Computed values

Compound & Symmetry & Case & experiment & Theory & Remark & Formation enthalpy [eV per atom] \\
\hline
Ba-Zr-Al compound BaZrAl8 & C2/m, monoclinic & - & - & MACE-MPA-0 (machine-learned potential) & - & -0.13 \\
CrN & P63mc & - & CrN (Fm-3m): formation enthalpy -120 kJ/mol & DFT-PBE & doubtful: it includes the strain energy of another functional's geometry & -0.57 \\
zinc tin chloride (ZnSnCl6) & R-3, rhombohedral & - & - & DFT-PBE & - & -0.91 \\
lithium tantalum oxide (LiTa2O5) & Cmcm, orthorhombic & - & - & DFT (LDA) & - & -2.76 \\
HfSiC2 & P3m1 & - & - & MACE-MPA-0 (machine-learned potential) & - & -0.08 \\
Gd-Ni-Ga compound Gd4NiGa & F-43m, cubic & - & - & PBE+U & - & -0.30 \\
BeLu2P2S & P-6m2, hexagonal & - & - & DFT-PBE & - & -0.98 \\
yttrium gallium aluminum nitride (YGa2Al3N6) & Cm, monoclinic & - & - & DFT-PBEsol & - & -1.12 \\
zirconium niobium carbide (ZrNbC2) & R-3m, rhombohedral & - & - & DFT-PBE & - & -0.81 \\
indium gallium antimonide (In4GaSb5) & R3m, rhombohedral & - & - & DFT-PBE & - & -0.12 \\
Ni5CoSi2Ge & Amm2, orthorhombic & - & - & DFT-PBEsol & - & -0.49 \\
hafnium zirconium titanium nitride (HfZrTiN3) & P3m1, trigonal & - & - & DFT-PBE & - & -1.73 \\
lead zirconium titanium oxide (Pb2ZrTiO6) & P4/mmm, tetragonal & - & - & DFT-PBEsol & - & -2.41 \\
β-Ge3N4 & - & initialized in the P63 phase & Ge3N4 (phase not stated): formation enthalpy -68.2 kJ/mol, or -0.101 eV/atom (298 K) & PET-OMAD-S (machine-learned potential) & - & -0.20 \\
GeSnS2Se2 & - & sheet & - & DFT-PBE & - & -0.26 \\
GeTe & P63/mmc, hexagonal & - & GeTe (R3m): formation enthalpy -32.64 kJ/mol (298 K) & DFT-PBE & - & -0.02 \\
copper indium tin oxide (CuIn2SnO6) & P-6m2, hexagonal & - & - & DFT-PBEsol & doubtful: it includes the strain energy of another functional's geometry & -1.26 \\
magnesium cadmium zinc oxide (Mg3CdZn4O8) & Pm, monoclinic & - & - & DFT-r2SCAN & doubtful: it includes the strain energy of another functional's geometry & -2.05 \\
zirconium platinum sulfide (ZrPtS4) & P-3m1, trigonal & - & - & rev-vdW-DF2 & - & -1.09 \\
Al4PAs2Sb & Pmm2 & - & - & PBE+D3(BJ) & doubtful: it includes the strain energy of another functional's geometry & -0.34 \\
ilmenite-type NaNbO3 & R-3, rhombohedral & - & NaNbO3 (orthorhombic, Pbcm): formation enthalpy -1287 kJ/mol (298 K) & DFT-PBE & - & -2.53 \\
Mn-Ni-Ag compound Mn2NiAg & P4/mmm, tetragonal & - & - & DFT (LDA) & - & 0.42 \\
CaYNH2 & P-6m2 & - & - & rev-vdW-DF2 & - & -0.38 \\
Ga4PAs3 & Cm, monoclinic & - & - & DFT (LDA) & doubtful: it includes the strain energy of another functional's geometry & -0.32 \\